DFT results

1. surface step MoO2Cl2* + Al* → MoO2Cl* + AlCl* on the (111) face of molybdenum: harmonic transition-state theory on r2SCAN+rVV10//rev-vdW-DF2 (remark: the same calculation in rev-vdW-DF2 missed its lab check on barriers) log10 k_fwd (s⁻¹ per site, unit coverages) at 200 °C 5.7, log10 k_fwd (s⁻¹ per site, unit coverages) at 300 °C 6.9, log10 k_fwd (s⁻¹ per site, unit coverages) at 400 °C 7.8, log10 of the reverse rate coefficient in s⁻¹ per surface site at 300 °C, for unit coverages of the reacting species 4.2
2. loss of one H atom from adsorbed CH2CCHC to the Ru(0001) surface, leaving CHCCHC* and H*: harmonic transition-state theory on RPBE//rev-vdW-DF2 log10(k1/s⁻¹), forward step, T = 200 °C 9.0, log10(k1/s⁻¹), forward step, T = 300 °C 9.8, log10(k1/s⁻¹), forward step, T = 400 °C 10.3, log10 of the reverse rate coefficient in s⁻¹ per surface site at 300 °C, for unit coverages of the reacting species 6.9